crystal & symmetry & functional & remark & result \\
\hline
hafnium cobalt boride (HfCo3B2) & P6/mmm & WC & doubtful & density of states within about 0.2 eV of the Fermi energy 0.419 states/eV per atom \\
Fe3Co intermetallic & Pm-3m & LAK & - & density of states within about 0.2 eV of the Fermi energy 0.857 states/eV per atom; DOS spin polarization near EF -69.02 %; maximum atom-resolved spin moment 2.938 μ_B \\